Calculated properties

RaCoN3 (space group C2/m), (010) surface, 4.5 Å film / HSE06 hybrid DFT / computed Eg^dir: 0.976 eV